{"formula": "Ta2AsP(0 1 0) surface", "sg": "Imm2", "case": "3.4 Å slab", "xc": "PET-OMAD-S (machine-learned potential)", "E_surf [J/m2]": 2.1}
{"formula": "orthorhombic LaScO3(1 0 0) surface", "case": "5.8 Å slab", "xc": "PBEsol", "E_surf [J/m2]": 1.1}
{"formula": "Cd2SeTe(11-20) surface", "sg": "P3m1", "case": "4.4 Å slab", "xc": "LDA", "E_surf [J/m2]": 0.3}
{"formula": "NiAs-type CrTe(10-10) surface", "case": "3.5 Å slab", "xc": "revPBE", "remark": "doubtful: it includes the strain energy of another functional's geometry", "E_surf [J/m2]": 0.2}
{"formula": "Si2CGe(0 1 0) surface", "sg": "Cm", "case": "8.6 Å slab", "xc": "PET-OMAD-S (machine-learned potential)", "E_surf [J/m2]": 1.2}
{"formula": "HfZrO4", "sg": "Pmmn", "case": "(010) surface, 3.6 Å film", "xc": "CHGNet 0.3.0+D3(BJ) (machine-learned potential)", "E_surf [J/m2]": 1.0}
{"formula": "fcc Sr(0 0 1) surface", "case": "12.0 Å slab", "xc": "MACE-MPA-0 (machine-learned potential)", "E_surf [J/m2]": 0.3}
{"formula": "C54-TiSi2(0 1 0) surface", "case": "4.1 Å slab", "xc": "AM05", "remark": "doubtful: it includes the strain energy of another functional's geometry", "E_surf [J/m2]": 2.3}
{"formula": "IrSbTe(0 1 0) surface", "sg": "Pca21", "case": "12.8 Å slab", "xc": "PBE", "remark": "doubtful: it includes the strain energy of another functional's geometry", "E_surf [J/m2]": 0.9}
{"formula": "InGa2PSb2(0 1 0) surface", "sg": "Imm2", "case": "6.4 Å slab", "xc": "PET-OMat-S (machine-learned potential)", "E_surf [J/m2]": 0.5}
{"formula": "strontium zirconium oxide SrZrO2", "sg": "R3m", "case": "(11-20)-oriented surface, 5.5 Å slab", "xc": "PBEsol", "E_surf [J/m2]": 0.5}
{"formula": "iron nickel boride FeNiB2", "sg": "Pmn21", "case": "(1 0 0)-oriented surface, 9.2 Å slab", "xc": "PBE", "remark": "doubtful: it includes the strain energy of another functional's geometry", "E_surf [J/m2]": 3.0}